Simulation summary

r2SCAN run on BiCuS in Pnma finished: density = 7.06 g/cm³, E_hull (compound itself excluded from the hull) = 75 meV/atom, cohesive energy = 3.21 eV/atom
r2SCAN run on PdO2 in P42/mnm finished: density = 7.16 g/cm³, E_hull (compound itself excluded from the hull) = 47 meV/atom, cohesive energy = 3.66 eV/atom, DOS(EF) = 0.64 per eV per atom; vs experimental value: density 7.44 g/cm³ (rutile, powder, pycnometric)
r²SCAN+rVV10 run on F6GaTl in R-3 finished: density = 6.29 g/cm³, E_hull (compound itself excluded from the hull) = 26 meV/atom, cohesive energy = 3.82 eV/atom
r2SCAN run on kesterite Cu2Se4SnZn finished: density = 5.64 g/cm³, E_hull (compound itself excluded from the hull) = 6 meV/atom, cohesive energy = 3.30 eV/atom; vs experimental value: density 5.67 g/cm³
r²SCAN+rVV10 run on Cd8Hg7PtS8Te8 in P1 finished: density = 6.72 g/cm³, E_hull (compound itself excluded from the hull) = 130 meV/atom, cohesive energy = 2.45 eV/atom
r2SCAN run on Hf8Zr7WO32 in P1 finished: density = 8.53 g/cm³, E_hull (compound itself excluded from the hull) = 44 meV/atom, cohesive energy = 7.58 eV/atom
r²SCAN+U run on Mg7Ni16O32Y in I-42m finished: density = 4.98 g/cm³, E_hull (compound itself excluded from the hull) = 65 meV/atom, DOS(EF) = 0.17 per eV per atom
r²SCAN+rVV10 run on La4N2O in R-3m, nonmagnetic calculation finished: density = 6.77 g/cm³, cohesive energy = 6.03 eV/atom, DOS(EF) = 0.634 per eV per atom
r²SCAN+U+rVV10 run on Ni7O16Sn in P-3m1 finished: density = 5.41 g/cm³, E_hull (compound itself excluded from the hull) = 221 meV/atom
r2SCAN run on CGeTiV in P-3m1 finished: density = 6.10 g/cm³, E_hull (compound itself excluded from the hull) = 3 meV/atom, cohesive energy = 5.93 eV/atom, DOS(EF) = 0.36 per eV per atom
r²SCAN+U run on BiDy2FeO7 in Imma finished: density = 8.32 g/cm³, E_hull (compound itself excluded from the hull) = 24 meV/atom
r²SCAN+U run on perovskite CrGdO3 finished: density = 7.63 g/cm³, E_hull (compound itself excluded from the hull) = -76 meV/atom; vs experimental value: density 7.662 g/cm³ (perovskite, from unit-cell volume)